First-principles data

monolayer ZrS2 on a polar monolayer of α-In2Se3-type Al2Se3, 1×1 on 1×1 cells, the polar layer strained to fit, as the polar layer's dipole switches from away from ZrS2 to toward it
functional: rev-vdW-DF2
remark: not checked against measurements; rough, as the gap is nearly or fully closed; sensitive to the choice of valence shells
ΔE/A: -1.35 meV Å⁻²

heterobilayer with HfSe2 on top of polar CuBiP2Se6, commensurate √3×√3 on 1×1 cells, rotated by 30°, strain applied to the polar layer, as its dipole turns from pointing away from HfSe2 to pointing at it
functional: HSE06-D3(BJ) on r2SCAN+rVV10 geometries
remark: not checked against measurements; probably too large, from the D3 term
ΔE/A: -1.83 meV Å⁻²